Calculated properties

Sc4SbTe4 (C2/m, no. 12), neutral Te vacancy (4-fold site), calculated in a cell of 27 atoms | r2SCAN+rVV10 | density of states N(E) averaged over approximately E_F ± 0.4 eV 0.503 states/eV per atom